{"compound": "La8RhPd2", "space_group": "C2/m", "method": "r2SCAN", "volume [Å³/atom]": 32.6}
{"compound": "CaGaAs", "space_group": "Pnma", "method": "r2SCAN", "volume [Å³/atom]": 23.4}
{"compound": "Co2RuGa3", "space_group": "P4/mmm", "method": "r2SCAN", "volume [Å³/atom]": 12.4}
{"compound": "Cu5AuZn2", "space_group": "Pbam", "method": "r2SCAN", "volume [Å³/atom]": 12.8}
{"compound": "MnGeO2Br", "space_group": "P2_1/m", "method": "r²SCAN+U+rVV10", "volume [Å³/atom]": 16.6}
{"compound": "Ca2MgAu3Ga4", "space_group": "P-4m2", "method": "r2SCAN", "volume [Å³/atom]": 20.4}
{"compound": "Sc4MgPdAl2", "space_group": "R-3m", "method": "r2SCAN", "volume [Å³/atom]": 19.8}
{"compound": "Ba3YPd2O9", "space_group": "P-3m1", "method": "r2SCAN", "volume [Å³/atom]": 14.1}
{"compound": "HfRhCu", "space_group": "Cmcm", "method": "r2SCAN", "volume [Å³/atom]": 15.8}
{"compound": "Sc6AgAl2", "space_group": "P42/mnm", "method": "r2SCAN", "volume [Å³/atom]": 21.6}
{"compound": "Hf2TiZn", "space_group": "P4/mmm", "method": "r2SCAN", "volume [Å³/atom]": 19.1}
{"compound": "LaCoRuSi2", "space_group": "I-4m2", "method": "r2SCAN", "volume [Å³/atom]": 17.0}